- tetragonal Cs2WO4 (cesium tungsten oxide) (space group I-42m, tetragonal): HSE06 calculated minimum direct energy gap 5.617 eV
- LiBaScAs2 (space group I-4m2): r2SCAN calculated minimum direct energy gap 1.230 eV
- Ge7Si3 (space group R3m), +2.4% biaxial strain in the (11-20) plane: r2SCAN+SOC calculated minimum direct energy gap 0.550 eV
- Pb5SSe3Te (space group I4mm): HSE06 calculated minimum direct energy gap 0.859 eV